Simulation summary

With r²SCAN+rVV10, we obtain for N$_{2}$H$_{8}$K$_{10}$LiZn$_{6}$RhF$_{28}$ (P1) a magnetic moment per atom of 0.00 Bohr magnetons per atom.
Calculations on ReAgO$_{4}$ (I4$_{1}$/a) with r²SCAN+rVV10 yield a magnetic moment per atom of 0.00 Bohr magnetons per atom.
With r²SCAN+rVV10, we obtain for Al$_{5}$Se$_{8}$ (F$\bar{4}$3m) a magnetic moment per atom of 0.00 Bohr magnetons per atom.
With PBE0, we obtain for HfSiO$_{4}$ (P6$_{4}$22) a magnetic moment per atom of 0.00 Bohr magnetons per atom.